Computed values

| Compound | Theory | Distance to the nearest Ru atom (at its lowest site) [Å] | Height above the clean surface's outermost atom (at its lowest site) [Å] | Bader charge (at its lowest site) [e] | Magnitude of its Hirshfeld spin moment (at its lowest site) [μB] | Energy in the hcp hollow less that in the fcc hollow [eV] |
|---|---|---|---|---|---|---|
| isolated Au adatom on Ru(0001) under 3% biaxial tensile strain | r2SCAN+rVV10 | 2.68 | 2.13 | -0.30 | 0.00 | -0.039 |